Crystal; System; Functional; Remark; Stable charge across the gap of amorphous Si3N4 [e]
N dangling bond (backed by two Si) with added H near the interface of SiO2 on Si3N4; 6.6 Å into the amorphous Si3N4 from interface 2; r²SCAN; "one site in one model; shallow levels aren't counted; a lower structure may be missing"; 0.00